formula  symmetry  case  functional  remark  highest zone-center phonon [cm⁻¹]
Cu<sub>2</sub>GeS<sub>3</sub>  Imm2, no. 44  uniaxially strained by -1.2% along [001]  r²SCAN  without LO-TO splitting  397
MgAs2  I4122  -  PBEsol+D3  without LO-TO splitting  314